| Formula | Space group | System | Method | Remark | top zone-centre optical mode [cm^-1] |
|---|---|---|---|---|---|
| yttrium indium aluminum nitride YIn₃AlN₅ | R3m, #160 | - | r²SCAN+D3(BJ)-ATM | without LO-TO splitting | 773 |
| copper tin fluoride CuSnF₆ | P3̄1c, #163 | - | SevenNet-l3i5 (machine-learned potential) | without LO-TO splitting | 524 |
| In₂Ga₂Sb₃As | Pm, #6 | - | PET-MAD-S 1.6 (machine-learned potential) | without LO-TO splitting | 222 |
| sodium gallium silicide NaGaSi | P4/nmm, #129 | - | MACE-MPA-0 (machine-learned potential) | without LO-TO splitting | 250 |
| intermetallic La₂Co₁₇ | R3̄m, #166 | - | PET-OMat-S (machine-learned potential) | without LO-TO splitting | 298 |
| niobium tungsten chromium nitride Nb₄WCr₃N₄ | Amm2, #38 | - | MACE-MPA-0 (machine-learned potential) | without LO-TO splitting | 570 |
| hafnium niobium boride Hf₂NbB₄ | Immm, #71 | - | PET-MAD-S 1.6 (machine-learned potential) | without LO-TO splitting | 759 |
| HgAsP | R3m, #160 | - | DFT (PBEsol) | without LO-TO splitting | 414 |
| intermetallic HfV₅ | Cmmm, #65 | - | MACE-MPA-0 (machine-learned potential) | without LO-TO splitting | 254 |
| intermetallic CrCu₂ | Pnma, #62 | - | MACE-MPA-0 (machine-learned potential) | not the ground state; without LO-TO splitting | 238 |
| lithium copper tin telluride LiCuSnTe₃ | P2₁/m, #11 | - | PET-OMAD-S (machine-learned potential) | without LO-TO splitting | 244 |
| intermetallic Gd₂Zn₂In | P4/mbm, #127 | - | DFT (r2SCAN) | without LO-TO splitting | 205 |
| Pt₂Ni₂GeSi | P4mm, #99 | - | hybrid DFT (HSE06) | without LO-TO splitting | 435 |
| lanthanum silicide LaSi₂ | I4₁/amd, #141 | at the lattice parameters of CmSi2 | DFT (PBEsol) | without LO-TO splitting | 485 |
| ScGeTaO₆ | P4₂nm, #102 | - | DFT (PBEsol) | without LO-TO splitting | 826 |
| LiTiPtGa | F-43m | - | MACE-MPA-0 (machine-learned potential) | without LO-TO splitting | 402 |